reaction Ti(CH3CH(CH3)O)* → Ti(CH3C(CH3)O)* + H* on N/Ti-terminated TiN(100) by RPBE//rev-vdW-DF2 (remark: this method puts whole depositions too far uphill) → energy of reaction with all species adsorbed separately 0.89 eV
reaction MoH2Cp2(g) + 2 NH3(g) → Mo(s) + 4 C2H4(g) + 2 HCN(g) by rev-vdW-DF2 (remark: this method missed its lab check, putting depositions too far uphill) → electronic energy of reaction 4.05 eV, free energy of reaction, ΔG_r, at 200 °C and a partial pressure of 1 bar for each gas 1.24 eV, free energy of reaction, ΔG_r, at 300 °C and a partial pressure of 1 bar for each gas 0.69 eV, free energy of reaction, ΔG_r, at 400 °C and a partial pressure of 1 bar for each gas 0.16 eV
ZnInGaO4 (space group R3m), substitutional Be on the Zn site (Be(Zn)), ordered model, charge q = 0, n_def = 1×10²⁰ cm⁻³ by r2SCAN + T-matrix and Boltzmann transport (remark: this method missed its lab check; the real, disordered material conducts heat much less well) → 300 K lattice thermal conductivity k_⊥c 24.2 W/(m K), κ_L ∥ c at room temperature 18.5 W/(m K)
ScAl7N8 (space group Cm), interstitial Ti, an ordered alloy by r²SCAN → Q_Bader(Ti), q = +4 1.98 e, Q_Bader(Ti), q = +3 1.65 e, Q_Bader(Ti), q = +2 1.30 e, Q_Bader(Ti), q = +1 0.90 e, Q_Bader(Ti), q = -1 0.83 e, Q_Bader(Ti), q = -3 0.52 e
WCl5/α-Al2O3(0001) adsorption system, bare surface, 0.73 intact molecules per nm² by r2SCAN+rVV10 (remark: at best metastable, as a reacted form is lower in r2SCAN+rVV10; a bond of the surface opens) → Bader charge on the adsorbate (net, positive for electron loss) -0.59 e, vacuum level shift upon adsorption 0.46 eV, absolute value of the Hirshfeld magnetic moment on the adsorbate 1.03 Bohr magnetons
water-solvated anion C4H6NO4⁻, singlet, protonated at amine N; ligand, in any protonation state: iminodiacetate by ωB97M-V/SMD//B3LYP-D4 with no outer waters → net atomic charge of the most negative donor atom from IAO population analysis -0.76 e, partial charge on the most positive H atom from intrinsic atomic orbital analysis 0.370 e
Ge(OH)2F-OGe(OH)3 cluster model of GeO2 at the first transition state of germanium–oxygen bond scission by HF2⁻ in water, 3 further explicit waters, etchant at 1 mol/L, associative path; at this point: Ge-F forms and H transfer by B3LYP-D4/C-PCM → germanium–oxygen separation along the bond to the leaving group 1.766 angstrom, imaginary frequency magnitude 154 cm^-1, d(Ge–F) of the forming bond 2.479 angstrom, forming bond–leaving group bond angle 82 °
gas-phase reaction MoCl(NH2)4 → Mo(NH2)4 + Cl by r2SCAN-D4//PBE0-D3(BJ) → bond dissociation energy at 298 K (as an enthalpy) 370.1 kJ/mol